Simulation summary

Crystal & Space group & System & Method & Remark & Energy of substitution [eV] \\
\hline
CuHg2GaSe4 & I-4 & Ni substituting for Ga, 1 in 5 & GGA-PBEsol & doubtful & 1.56 \\
TiTa2AlC2 & P63/mmc & Sn substituting for Al, 1 in 8 & PET-MAD-S 1.6 (machine-learned potential) & - & 0.59 \\
Ba4Hf3O10 & I4/mmm & Sr substituting for Ba (9-fold site), 1 in 8 & HSE06 hybrid DFT & - & 0.09 \\
orthorhombic zinc silicon nitride & - & vanadium incorporated on the Si sublattice, 1 in 8 & HSE06 hybrid DFT & - & 1.22 \\
Bi2O2Te & I4/mmm & Pd substituting for Bi, 1 in 10 & GGA-PBEsol & - & 1.51 \\
MgBeSe₂ & Cm & As incorporated on the Se sublattice (AsSe) (next to 1 Be), 1 in 24 & r2SCAN+D3(BJ)-ATM & doubtful: it includes the strain energy of another functional's geometry & 2.74 \\
Hg₂Zn₄S₃Se₃ & P1 & Cl incorporated on the S sublattice (ClS) (site 2 of 3), 1 in 6 & r2SCAN+SOC & doubtful: it includes the strain energy of another functional's geometry & 0.62 \\
Ruddlesden-Popper Sr2TiO4 & I4/mmm & P substituting for O (next to 2 Ti), 1 in 20 & HSE06 hybrid DFT & - & 8.34 \\
A15 Ti₃Ir & - & Ta incorporated on the Ti sublattice (TaTi), 1 in 24 & mBEEF & doubtful: it includes the strain energy of another functional's geometry & 0.04 \\
Ba₂Nb₅O₉ & P4/mmm & Sc incorporated on the Ba sublattice (ScBa), 1 in 4 & r2SCAN+SOC & - & 2.65 \\
Rb₂OsF₂Br₄ & C2/m & O incorporated on the F sublattice (OF), 1 in 8 & r2SCAN+D3(BJ)-ATM & doubtful: it includes the strain energy of another functional's geometry & 1.59 \\
In₄Al₃As₆Sb & Cm & Sn incorporated on the In sublattice (SnIn) (site 1 of 4), 1 in 12 & SevenNet-0 (machine-learned potential) & - & 0.48 \\
2H-niobium disulfide & P6₃/mmc & Au incorporated on the Nb sublattice (AuNb), 1 in 8 & SCAN+rVV10 & doubtful: it includes the strain energy of another functional's geometry & 4.20 \\
1T'-tantalum ditelluride & C2/m & I incorporated on the Te sublattice (ITe) (site 2 of 3), 1 in 18 & HSE06+D3(BJ) & doubtful: the cells may differ in a second way, such as a distortion that only some of them made, so their differences needn't come from the stated change & -0.25 \\
molybdenum diphosphide (MoP₂) & Cmc2₁ & Ce incorporated on the Mo sublattice (CeMo), 1 in 12 & PET-OMat-S (machine-learned potential) & - & 1.22 \\
stannite copper zinc germanium sulfide & - & In incorporated on the Ge sublattice (InGe), 1 in 5 & r2SCAN+rVV10 & - & -0.47 \\
InGaP₂ & P1 & Ru incorporated on the Ga sublattice (RuGa) (site 1 of 2), 1 in 8 & SevenNet-0+D3(BJ) (machine-learned potential) & - & 0.43 \\
Ta3WIr4 & Pmmm & Au substituting for Ir (next to 4 Ir, 6 Ta and 2 W), 1 in 16 & BEEF-vdW & doubtful: it includes the strain energy of another functional's geometry & 1.37 \\
TaRhSi & Pnma & vanadium incorporated on the Ta sublattice, 1 in 8 & GGA-PBEsol & - & 0.60 \\
Ba₃MgAg₂ & P4/mmm & Cu incorporated on the Ag sublattice (CuAg), 1 in 8 & GGA-PBEsol & - & 0.67 \\
Rh₂PtAl & I4̄m2 & In incorporated on the Al sublattice (InAl), 1 in 8 & GGA-PBEsol & - & 1.33 \\
chalcopyrite CuBSe₂ & I4̄2d & Hf incorporated on the Cu sublattice (HfCu), 1 in 8 & GGA-PBEsol & - & 2.62 \\
CrPt₄Cu₃ & C2/m & Au incorporated on the Cu sublattice (AuCu) (next to 4 Cr and 8 Pt), 1 in 12 & GGA-PBEsol & - & 0.68 \\
SrHOI & P6₃mc & S incorporated on the I sublattice (SI), 1 in 8 & r2SCAN+rVV10 & - & 2.42 \\
AlB2-type titanium diboride & - & Cd incorporated on the Ti sublattice (CdTi), 1 in 8 & GGA-PBEsol & - & 6.87 \\
KCu4S3 & P4/mmm & Ba substituting for K, 1 in 4 & r2SCAN meta-GGA & - & -2.07 \\
rock salt lead telluride & Fm3̄m & Pt incorporated on the Pb sublattice (PtPb), 1 in 16 & DFT-LDA & doubtful: it includes the strain energy of another functional's geometry & 2.01 \\
Pd₃In & Pmmn & Hg incorporated on the In sublattice (HgIn), 1 in 8 & r2SCAN meta-GGA & - & 1.25 \\
Pd₈AuSn₆ & R3̄ & Pt incorporated on the Pd sublattice (PtPd) (12-fold site), 1 in 16 & MS1 & doubtful: it includes the strain energy of another functional's geometry & 0.32 \\
ScZn₃InO₆ & R3m & Au incorporated on the Zn sublattice (AuZn) (site 3 of 3), 1 in 9 & GGA-PBEsol & - & 4.39 \\
MgNi₄Zn & F4̄3m & Ag incorporated on the Zn sublattice (AgZn), 1 in 4 & GGA-PBEsol & - & 0.33 \\
PtPdAl & Pnma & Zn incorporated on the Al sublattice (ZnAl), 1 in 8 & r2SCAN meta-GGA & - & 1.16 \\